## gallium arsenide, vacancy–silicon defect pair (v_As–Si_As), charge -1, spin 1/2, about C1 symmetry, nucleus: As with 4 Ga at 2.45 to 2.49 Å, 2.49 Å from the atom with the most spin
PBEsol on HSE06 geometries results
remark: this charge is never the stable one; the isotropic part lacks core polarization; in a test radical the isotropic part was over 25% off the all-electron value
A_iso(⁷⁵As): 114 MHz
axial component T of the As-75 hyperfine tensor (A∥ = a_iso + 2T): 15.0 MHz

## aqueous-phase Si–N bond breaking by HF in silicon nitride modeled by the Si(OH)3-NHSiH3 cluster, 6 further explicit waters, etchant at 1 mol/L, associative path
ωB97M-V/SMD//B3LYP-D4 results
remark: this method missed its lab check
electronic energy ΔE of the prereaction complex referenced to the free reactants: -52.0 kJ/mol
TS1 electronic energy relative to the free reactants (Si-F bond forms): -35.5 kJ/mol
electronic energy of the adduct intermediate relative to the separated reactants: -95.1 kJ/mol
electronic energy change from the isolated reactants to transition state 2 (Si-N bond dissociation): -72.8 kJ/mol
electronic energy change from the isolated reactants to the product complex: -110.0 kJ/mol

## Si (Fd-3m) with O on 0.781% of the Si sites (3.9×10²⁰ cm⁻³), periodic array of neutral dopants, at the undoped r2SCAN lattice, site symmetry mm2, no spin-orbit coupling
r²SCAN results
remark: not checked against measurements; other states lie between the host-like edges
calculated E_g between filled and empty bands (doped supercell, sampled k-points): 0.463 eV

## amorphous Ga-Zn oxide (Ga:Zn = 1:2), H that isn't a hydroxyl's at an O vacancy holding one H (charge 0; with one electron trapped on metals)
r²SCAN results
remark: not checked against measurements; a learned potential made the glass; such forms are almost never the stable ones; some sites may ionize in a larger cell; some sites aren't minima in HSE06
isotropic ¹H hfcc, average of the 7 sites where it's bound to 2 Zn: 104 MHz